Simulation summary

When Bi₄Se₃ (R-3m) is calculated with rVV10 (remark: without LO-TO splitting), the highest optical phonon frequency at Γ is 156 cm⁻¹.
When Ag₆AsPS₈ (Pm) (-2.4% uniaxial strain along [100], other dimensions held) is calculated with HSE06 (remark: without LO-TO splitting), the highest optical phonon frequency at Γ is 542 cm⁻¹.
We ran PBEsol on Hg₃BeS₄ (I-42m) (-1% biaxial strain in the (001) plane) (remark: without LO-TO splitting) and found that its highest optical phonon frequency at Γ is 515 cm⁻¹.
When WNbSiC₃ (P3m1) (+1.6% biaxial strain in the (10-10) plane) is calculated with r2SCAN (remark: without LO-TO splitting), the highest optical phonon frequency at Γ is 717 cm⁻¹.
We ran r2SCAN+D3(BJ) on CSe (Pnma) (at 1.5 GPa) (remark: doubtful; without LO-TO splitting) and found that its highest optical phonon frequency at Γ is 1047 cm⁻¹.
We ran r2SCAN on Heusler SnCo₂Nb (remark: without LO-TO splitting) and found that its highest optical phonon frequency at Γ is 205 cm⁻¹.
We ran PBEsol on delafossite CuScO₂ (R-3m) (remark: without LO-TO splitting) and found that its highest optical phonon frequency at Γ is 693 cm⁻¹.
When Sn₂Ti₂O₇ (C2/m) is calculated with r2SCAN (remark: without LO-TO splitting), the highest optical phonon frequency at Γ is 742 cm⁻¹.